## rhombohedral Cr3Na5O6 (R-3m, No. 166)
r²SCAN results
largest site-resolved magnetic moment: 2.44 μB
magnetization: 0.00 T
magnitude of the spin polarisation P at the Fermi energy: 0.00 %
energy by which FM order is favored over the best competing order: -16 meV per magnetic atom

## orthorhombic VLa3O6 (Cmc21, No. 36)
r2SCAN+U results
remark: the magnetic order is undecided
largest site-resolved magnetic moment: 1.44 μB
magnetization: 0.15 T
energy by which FM order is favored over the best competing order: 0.0 meV per magnetic atom

## orthorhombic RuCoB2 (Pmn21, No. 31)
r²SCAN results
remark: the magnetic order is undecided
largest site-resolved magnetic moment: 0.62 μB
magnetization: 0.00 T
magnitude of the spin polarisation P at the Fermi energy: 0.00 %
energy by which FM order is favored over the best competing order: -4 meV per magnetic atom

## ReO2 (P42/mnm)
r²SCAN results
largest site-resolved magnetic moment: 0.58 μB
magnetization: 0.00 T
magnitude of the spin polarisation P at the Fermi energy: 0.00 %
energy by which FM order is favored over the best competing order: -38 meV per magnetic atom

## Be3FeO4 (P-43m)
r2SCAN+U results
largest site-resolved magnetic moment: 3.19 μB
magnetization: 0.00 T
energy by which FM order is favored over the best competing order: -8 meV per magnetic atom

## ThOBr (P4/nmm)
r2SCAN+rVV10 results
largest site-resolved magnetic moment: 0.24 μB
magnetization: 0.14 T
magnitude of the spin polarisation P at the Fermi energy: 61 %
energy by which FM order is favored over the best competing order: 6 meV per magnetic atom

## monoclinic Be10Mn4LuSiAs9 (Cm, No. 8)
r²SCAN results
largest site-resolved magnetic moment: 4.34 μB
magnetization: 0.00 T
energy by which FM order is favored over the best competing order: -46 meV per magnetic atom

## rhombohedral Rh3Li2As (R-3m, No. 166)
r²SCAN results
remark: the magnetic order is undecided
largest site-resolved magnetic moment: 0.21 μB
magnetization: 0.08 T
magnitude of the spin polarisation P at the Fermi energy: 18 %
energy by which FM order is favored over the best competing order: 0.0 meV per magnetic atom

## Ba3Ge (Cmcm)
r2SCAN+rVV10 results
largest site-resolved magnetic moment: 0.08 μB
magnetization: 0.00 T

## Fe5O4S (P63/mmc)
r²SCAN results
largest site-resolved magnetic moment: 3.52 μB
magnetization: 0.00 T
energy by which FM order is favored over the best competing order: -57 meV per magnetic atom

## hexagonal CsTi3GeBi4 (P6/mmm, No. 191)
r²SCAN results
remark: the magnetic order is undecided
largest site-resolved magnetic moment: 0.51 μB
magnetization: 0.08 T
magnitude of the spin polarisation P at the Fermi energy: 39 %
energy by which FM order is favored over the best competing order: 0.0 meV per magnetic atom

## LiVS2 (C2/m)
r2SCAN+rVV10 results
largest site-resolved magnetic moment: 1.66 μB
magnetization: 0.00 T
energy by which FM order is favored over the best competing order: -8 meV per magnetic atom